DFT results

crystal  space group  case  method  remark  result
LaCN₂F  Cmcm, No. 63  (1 0 0) facet, 3.8 Å thick layer  hybrid DFT (HSE06)  doubtful  calculated direct gap Eg,dir 4.393 eV
CuFe₂S₃  Pnma, No. 62  (0 1 0) facet, 14.4 Å thick layer  DFT (LDA)  -  work function Φ 5.10 eV
Sr₂HfS₄  Pbam, No. 55  (1 0 0) facet, 18.2 Å thick layer  hybrid DFT (HSE06)  -  specific surface energy 0.84 J m⁻²
Hf₂TiNbSi₈  C222, No. 21  neutral niobium antisite on the hafnium site, 36-atom cell, chemical potentials of the pure elements  r2SCAN+SOC  doubtful: it includes the strain energy of another functional's geometry  formation energy E_f -0.18 eV
InGa₃Te₂Se₂  Cm, No. 8  -  HSE06+D3  -  calculated E_gap 0.97 eV
Cr₂CoGe  F-43m, No. 216  -  DFT (r2SCAN)  doubtful  density of states N(E) averaged over approximately EF ± 0.4 eV 0.489 states/eV per atom; spin polarisation of the electronic states near the Fermi level 86.58 %; maximum local spin moment 2.820 μ_B
TiTaO₄  Cmm2, No. 35  substitutional platinum impurity at the titanium site (site 2 of 3), on 1 of 6 sublattice sites  DFT (PBEsol)  doubtful  substitutional energy 6.14 eV
CrIr₂Zn  P4/mmm, No. 123  neutral iridium vacancy defect, periodic cell with 32 atoms  hybrid DFT (HSE06)  -  density of states N(E) averaged over approximately EF ± 0.4 eV 0.481 states/eV per atom